DFT results

- bare β-Si3N4(0001), F atom (bonded to Si of the surface; F-surface Si 1.58 Å; one of 2 alike) of the adsorbed product of the step WF5* → WF4* + F* (earlier: WF6 dissociates at its bond to F), coverage 0.67 per nm²: r²SCAN+rVV10 (remark: the surface is metastable, as it has a lower form; the product may have lower forms) vertical distance above the highest heavy atom of the adsorbate-free surface 0.8 Å